First-principles data

According to PBEsol, In4SnO8 (C2/m) (remark: doubtful) has a direction-averaged optical dielectric constant of 4.630 and a zero-frequency electronic refractive index (directional average) of 2.152.
According to r²SCAN, AlGa2CuIr2Ti3 (Amm2, orthorhombic) has a volume per atom of 14.7 Å^3/atom.